Task: estimate the r2SCAN result for a Mo_Cu center in CuAl₂ (space group I4/mcm) (remark: not checked against measurements).
Answer: ΔEf relative to the most stable Mo site (Cu-rich limit set by E_f = 0 for a native defect) 1.14 eV, ΔEf relative to the most stable Mo site (Al-rich limit set by E_f = 0 for a native defect) 0.00 eV and E_f − E_f,min for Mo sites at mid-range chemical potentials 0.47 eV

Task: estimate the RPBE result for a Moᵢ center in CoSi₂ (space group Fm3̄m) (remark: not checked against measurements).
Answer: ΔEf relative to the most stable Mo site (Co-rich limit set by E_f = 0 for a native defect) 0.00 eV, ΔEf relative to the most stable Mo site (Si-rich limit set by E_f = 0 for a native defect) 0.00 eV and E_f − E_f,min for Mo sites at mid-range chemical potentials 0.00 eV